compound & case & theory & remark & result \\
\hline
free-standing Hf$_{0.5}$Zr$_{0.5}$O$_2$ slab (parent phase: polar orthorhombic Pca21, orientation: (110), cation layers: 8) & polarization along the c axis, alternating Hf/Zr layers, bare surfaces & r2SCAN+rVV10 & not checked against measurements & effective coordination number in cation layer 1 (counted from the surface, mean of both faces) 5.3; effective coordination number in cation layer 2 (counted from the surface, mean of both faces) 6.6; effective coordination number in cation layer 3 (counted from the surface, mean of both faces) 6.9; effective coordination number in cation layer 4 (counted from the surface, mean of both faces) 6.8 \\
isolated slab with 8 metal-atom layers built from bulk P21/c HfO$_2$ in the (110) orientation & surface loading of 3 H$_2$O for every 38 Å² of each face & r2SCAN+rVV10 & not checked against measurements & effective coordination number in cation layer 1 (counted from the surface, mean of both faces) 6.6; effective coordination number in cation layer 2 (counted from the surface, mean of both faces) 6.8; effective coordination number in cation layer 3 (counted from the surface, mean of both faces) 6.7; effective coordination number in cation layer 4 (counted from the surface, mean of both faces) 6.8 \\
a free-standing (210) film of 14 cation layers cut from rock salt (Fm-3m) MgO & bare & r2SCAN+rVV10 & not checked against measurements & effective coordination number in cation layer 1 (counted from the surface, mean of both faces) 3.9; effective coordination number in cation layer 2 (counted from the surface, mean of both faces) 4.9; effective coordination number in cation layer 3 (counted from the surface, mean of both faces) 5.8; effective coordination number in cation layer 4 (counted from the surface, mean of both faces) 6.0; effective coordination number in cation layer 5 (counted from the surface, mean of both faces) 6.0; effective coordination number in cation layer 6 (counted from the surface, mean of both faces) 6.0 \\
isolated slab with 6 metal-atom layers built from bulk P21/c ZrO$_2$ in the (001) orientation & 2×1 surface cell, no adsorbates & r2SCAN+rVV10 & not checked against measurements & effective coordination number in cation layer 1 (counted from the surface, mean of both faces) 4.8; effective coordination number in cation layer 2 (counted from the surface, mean of both faces) 6.5; effective coordination number in cation layer 3 (counted from the surface, mean of both faces) 6.6 \\
substrate-free SnO$_2$ film (tetragonal rutile, P42/mnm) with (101) orientation and 6 layers of cations & 27 Å² surface cell, 1 × (one O swapped for 2 F) on each of the top and bottom faces & r2SCAN+rVV10 & not checked against measurements & effective coordination number in cation layer 1 (counted from the surface, mean of both faces) 5.3; effective coordination number in cation layer 2 (counted from the surface, mean of both faces) 6.0; effective coordination number in cation layer 3 (counted from the surface, mean of both faces) 6.0 \\
substrate-free film of 7 cation layers cut parallel to (11-20) from a wurtzite-type GaN crystal (P63mc) & before adsorption & r2SCAN+rVV10 & not checked against measurements & effective coordination number in cation layer 1 (counted from the surface, mean of both faces) 3.0; effective coordination number in cation layer 2 (counted from the surface, mean of both faces) 4.0; effective coordination number in cation layer 3 (counted from the surface, mean of both faces) 4.0; effective coordination number in cation layer 4 (counted from the surface, mean of both faces) 4.0 \\